Calculated properties

Calculations on Sc2BiGaO in P4/mmm with MACE-MPA-0 (machine-learned potential) (remark: doubtful: the cell and its end members may not have kept one structure) yield an energy of mixing from Sc3GaO and Bi3GaO in the Pm-3m structure of 67.66 meV/atom.